fluorinated monoclinic HfO<sub>2</sub>(-111) with a surface F density of 18.3 × 10¹⁴ cm⁻², surface Hf atom (bonded to 3 O and 4 F, and to O of the adsorbate; 2.1 Å below the adsorbate-free surface's top heavy atom) beside intact adsorbed MeOH, 0.76 nm⁻² coverage by r2SCAN+rVV10 (remark: the surface is metastable, as it has a lower form; a bond of the surface opens) => distance from Hf to its nearest bonded O neighbour 1.96 Å, largest bond length d(Hf–O) 2.29 Å, distance from Hf to its nearest bonded F neighbour 2.04 Å, largest bond length d(Hf–F) 2.41 Å, hafnium–oxygen bond distance to the adsorbate 2.24 Å